{"formula": "Σ3 (111)[1-10] symmetric tilt grain boundary of CsCl-structured RuAl with substitutional Si on Al sites", "case": "1.62 at/nm² of solute", "xc": "RPBE", "remark": "not checked against measurements; the solute's site lies off the boundary plane", "segregation energy from the same sort of site in bulk RuAl (negative if bound) (most stable site) [eV]": 0.05}